Calculated properties

| Formula | Method | Remark | Static dielectric constant |
|---|---|---|---|
| amorphous Ge50In14Te36 | r²SCAN | a learned potential made the glass | 27.5 |
| amorphous La50Zr50 oxynitride with 30% N | r²SCAN | a learned potential made the glass | 25.6 |